DFT results

[rigid-ion Morse (force field)] ZrTi₃O₈ (zirconium titanium oxide) (No. 8), +0.8% biaxial strain in the (100) plane: total energy per atom referenced to zero strain = 1.285 meV atom⁻¹, average in-plane normal stress (+ tensile, − compressive) = 1.985 GPa
[PBE+D3] BaGeO₃ (No. 155) (remark: doubtful: it includes the strain energy of another functional's geometry): E_form = -1.88 eV/atom
[optB88-vdW] Ni₂CoSn intermetallic (No. 225): density of states within about 0.2 eV of the Fermi energy = 1.588 states/eV per atom, Fermi velocity averaged over the Fermi surface = 1.892 10⁵ m/s, spin polarization around the Fermi energy = -64.13 %, highest spin magnetic moment among all atomic sites = 1.432 μ_B
[DFT-HSE06] PdS (palladium sulfide) (No. 131): theoretical smallest valence-to-conduction band gap at the same k-point = 1.042 eV [experimental value: PdS (P42/m): band gap = 1.6 eV]
[MACE-MPA-0 (machine-learned potential)] Co₂AlPb₂ intermetallic (No. 164), -1% biaxial strain in the (0001) plane (remark: doubtful: it relaxed to a cell whose proportions differ from the given one's by over 8%): total energy per atom referenced to zero strain = 1.840 meV atom⁻¹, average in-plane normal stress (+ tensile, − compressive) = -1.425 GPa
[DFT (LDA)] 4H-Ge (remark: doubtful: so small a gap may close between the k-points): theoretical E_gap = 0.10 eV
[DFT-r2SCAN] Hf2Ti2VN5 (C2/m): mean atomic volume = 10.3 Å3/atom
[DFT-r2SCAN] Pb₃ZrSn₂O₉ (lead zirconium tin oxide) (No. 25): hole effective mass (harmonic mean over directions) = 0.779 mₑ
[DFT-PBE] rutile-type MgF₂, -1% biaxial strain in the (001) plane: lowest optical phonon frequency at Γ (imaginary shown as negative) = 84.27 cm-1, average high-frequency dielectric constant = 1.975, mean long-wavelength refractive index = 1.405, refractive index difference ne − no = 0.014 [experimental value: unstrained MgF2 (P42/mnm): size of the birefringence = 0.012 (single crystal, green light, optically positive); unstrained MgF2 (rutile, P42/mnm): electronic permittivity = 1.9; unstrained MgF2 (tetragonal, P42/mnm): refractive index = 1.38 (anisotropic)]
[PET-OMat-S (machine-learned potential)] TaSbO5 (I4mm) (remark: without LO-TO splitting): top zone-centre optical mode = 986 cm-1
[DFT-r2SCAN] Si5Ge3Sn2 (R3m): unit-cell parameter a = 4.057 Å, length of lattice vector c = 49.76 Å, density ρ = 4.184 g/cc, nearest-neighbor distance averaged over all atoms = 2.436 Å, minimum distance from Si to its nearest neighbors = 2.356 Å, maximum distance from Si to its first-shell neighbors = 2.587 Å
[DFT (LDA)] Hg₂AsI (No. 160): E_form = -0.18 eV/atom